Calculated properties

* O dangling bond with two Hf back bonds close to the interface of amorphous HfO2 on monolayer WS2, distance from interface 1 into the amorphous HfO2: 1.2 Å: HSE06+D3(BJ) (remark: one site in one model; this method missed its lab check) isotropic O-17 hyperfine coupling of the atom with the most spin (charge state 0) -42.8 MHz
* Zn_Al defect near the interface between amorphous Al2O3 and the amorphous InGaZn4O7 beneath it, 0.4 Å deep in the a-InGaZn4O7 layer measured from interface 1, bonded to 5 O: DFT-HSE06 (remark: one site in one model; this method missed its lab check) isotropic O-17 hyperfine coupling of the atom with the most spin (charge state 0) -51.7 MHz
* interstitial O near the a-SiO2/a-InGaZnO4 interface (model 2), a-InGaZnO4, distance to interface 2 = 1.1 Å, q = +2: bonds to 2 In + 1 Zn, q = -2: bonds to 2 In + 1 Zn: DFT-HSE06 (remark: one site in one model; the defect moves or rebonds away from this site; this method missed its lab check) isotropic O-17 hyperfine coupling of the atom with the most spin (charge state +1) -54.9 MHz
* O DB back-bonded to one Si near SiO2/Si(001), structure model 3, distance from interface 1 into the amorphous SiO2: 5.4 Å: DFT-HSE06 (remark: one site in one model; this method missed its lab check) isotropic O-17 hyperfine coupling of the atom with the most spin (charge state 0) -36.1 MHz
* O interstitial near the amorphous Al2O3/amorphous InGaZnO4 interface, 0.8 Å into the amorphous InGaZnO4 from interface 1, bonded to 1 O at charge +2, bonded to 1 Al + 1 Ga + 1 Zn at charge -2: DFT-HSE06 (remark: one site in one model; this method missed its lab check) isotropic O-17 hyperfine coupling of the atom with the most spin (charge state +2) -40.9 MHz
* an O vacancy with added 2 F near the interface of amorphous HfO2 on amorphous InGa3Zn2O8, 0.1 Å into the amorphous HfO2 from interface 2: DFT-HSE06 (remark: one site in one model; this method missed its lab check) isotropic O-17 hyperfine coupling of the atom with the most spin (charge state +1) -53.4 MHz
* O vacancy with added NH near the interface of amorphous Al2O3 on bixbyite In2O3(001), distance from interface 1 into the amorphous Al2O3: 0.1 Å: DFT-HSE06 (remark: one site in one model; this method missed its lab check) isotropic O-17 hyperfine coupling of the atom with the most spin (charge state +2) -28.7 MHz
* O DB back-bonded to one Ge near GeO2/Ge(001), structure model 2, distance from interface 2 into the amorphous GeO2: 4.3 Å: DFT-HSE06 (remark: one site in one model; this method missed its lab check) isotropic O-17 hyperfine coupling of the atom with the most spin (charge state 0) -40.7 MHz
* V_O with added S near the a-HfO2/a-In3GaZn2O8 interface, distance from interface 1 into the amorphous HfO2: 0.1 Å: DFT-HSE06 (remark: one site in one model; this method missed its lab check) isotropic O-17 hyperfine coupling of the atom with the most spin (charge state +1) -76.5 MHz
* V_O + 2 F near the a-HfO2/a-In2O3 interface, distance from interface 1 into the amorphous In2O3: 0.6 Å: DFT-HSE06 (remark: one site in one model; this method missed its lab check) isotropic O-17 hyperfine coupling of the atom with the most spin (charge state +1) -59.0 MHz
* V_In + 2 H near the a-Al2O3/a-In3GaZn2O8 interface, distance from interface 1 into the amorphous In3GaZn2O8: 2.3 Å: DFT-HSE06 (remark: one site in one model; this method missed its lab check) isotropic O-17 hyperfine coupling of the atom with the most spin (charge state +2) -46.0 MHz
* O interstitial near the o-HfO2(100)/a-SiO2 interface, 1.3 Å into the amorphous SiO2 from interface 1, bonded to 1 O + 1 Si at charge 0, bonded to 1 Hf + 1 Si at charge -2: DFT-HSE06 (remark: one site in one model; this method missed its lab check) isotropic O-17 hyperfine coupling of the atom with the most spin (charge state -1) -42.9 MHz